Computed values

Calculations on NiMn in P-6m2 with PBE (remark: doubtful) yield a ΔE_f of 0.1 eV atom⁻¹.
Calculations on Pd2LiBi in Fm-3m with PBEsol yield a ΔE_f of -0.4 eV atom⁻¹.
With PBE, we obtain for PbGe2SiO8 in P3m1 (remark: doubtful: it includes the strain energy of another functional's geometry) a ΔE_f of -1.5 eV atom⁻¹.
With PBE, we obtain for TaVO5 in Pm a ΔE_f of -2.4 eV atom⁻¹.
With PET-OMat-S (machine-learned potential), we obtain for Ti2NiAl5 in P2 a ΔE_f of -0.2 eV atom⁻¹.
With PBE+D3(BJ), we obtain for ZnSiN2 in P-6m2 a ΔE_f of 0.4 eV atom⁻¹.
Calculations on Ba2SrO3 in P-3m1 with PBE yield a ΔE_f of -2.5 eV atom⁻¹.
Calculations on Sb5GaN4As2 in P31m with PBE (remark: doubtful: it includes the strain energy of another functional's geometry) yield a ΔE_f of 0.4 eV atom⁻¹.